First-principles data

L10 CoPt (P4/mmm, no. 123), ε = +2.4% along [110], all other strain components zero
functional: PBEsol+DMFT
maximum dynamically screened moment of a d shell in the paramagnetic state: 1.532 μ_B
largest instantaneous d-shell magnetic moment: 1.896 μ_B
effective mass enhancement: 3.811

trigonal Hf₃S₄Se₂ (P3m1, no. 156)
functional: MACE-MPA-0+D3(BJ) (machine-learned potential)
remark: without LO-TO splitting
ω_max(Γ): 325 cm⁻¹

tetragonal Cs₂PtF₄Cl₂ (I4/mmm, no. 139)
functional: MGGAC
me*: 0.99 m_e

Sc2PdAl3 (R-3m)
functional: PBEsol
DOS within ~0.2 eV of EF: 0.735 states/eV per atom
polycrystalline shear modulus in the Voigt-Reuss-Hill approximation: 69.28 GPa
VRH Young's modulus: 171.4 GPa
stiffness matrix element C11: 197.2 GPa
stiffness matrix element C12: 59.15 GPa
stiffness matrix element C13: 60.92 GPa

RhIr2Al3 (P4/mmm)
functional: LDA
heat of formation: -1.02 eV per atom

rhombohedral YTiN₂ (R3̄m, no. 166), at the lattice parameters of YHfN₂
functional: PBEsol
remark: without LO-TO splitting
ω_max(Γ): 514 cm⁻¹

rhombohedral ScGa₂Al₂N₅ (R3m, no. 160), +0.5% equibiaxial strain in (0001)
functional: GW (G0W0@HSE06)
computed direct band gap: 4.109 eV

rhombohedral PtCu₃ (R3̄m, no. 166)
functional: PET-OMat-S (machine-learned potential)
remark: without LO-TO splitting
ω_max(Γ): 247 cm⁻¹